| Compound | Space group | Method | Remark | Result |
|---|---|---|---|---|
| Mg8Ca13Te7O42 | No. 146 | r²SCAN | without LO-TO splitting | highest zone-center phonon 785 cm⁻¹ |
| HgNb2O6 | C2/m | r2SCAN+D4 | - | density 6.58 g/cm³; energy above competing phases 13 meV/atom |